{"formula": "CuGa5O8", "sg": "F-43m, #216", "case": "300 K", "xc": "r2SCAN", "phonon frequency at which cumulative κ_lat reaches 50% of the total [cm^-1]": 61, "phonon frequency at which cumulative κ_lat reaches 90% of the total [cm^-1]": 299}
{"formula": "Rb2TeI6", "sg": "Fm-3m, #225", "xc": "r2SCAN+rVV10", "remark": "has imaginary modes; without LO-TO splitting", "ω_max(Γ) [cm^-1]": 164}
{"formula": "RuP3", "sg": "P-1, #2", "case": "hole-type charge carriers", "xc": "r2SCAN + SOC", "remark": "The undoped crystal's own electrons and holes change the coefficient by 10 μV/K or more up to 10¹⁸ per cm³ at 900 K, and the second set's often at heavier doping and lower temperature too. Those values hang on the gap, and on giving electrons and holes the same relaxation time. r2SCAN usually makes a gap too narrow. HSE06 gives these bands a gap of 1.91 eV", "maximum PF/τ at 300 K [×10¹⁰ W/(m K² s)]": 9.9, "maximum PF/τ at 600 K [×10¹⁰ W/(m K² s)]": 20, "maximum PF/τ at 900 K [×10¹⁰ W/(m K² s)]": 27}
{"formula": "NdHO", "sg": "P4/nmm, #129", "case": "600 K", "xc": "r2SCAN", "lattice thermal conductivity along the a axis within a single 100 nm grain [W/mK]": 4.3, "intragranular κ_lat along the b axis (grain size 100 nm) [W/mK]": 4.3, "intragrain lattice thermal conductivity along c for a grain size of 100 nm [W/mK]": 3.4}